PET-OMat-S (machine-learned potential) run on Fe5Ni (P-6m2) finished: elastic tensor component C44 = 99.72 GPa, VRH Poisson's ratio = 0.158, longitudinal wave velocity of the polycrystalline aggregate = 5.652 km s⁻¹, polycrystalline transverse sound velocity = 3.601 km s⁻¹, Debye temperature derived from elastic moduli = 539.6 K
r2SCAN run on HfTi2VSi4 (Pmm2), pressure: 2 GPa finished: average volume per atom = 14.9 Å³/atom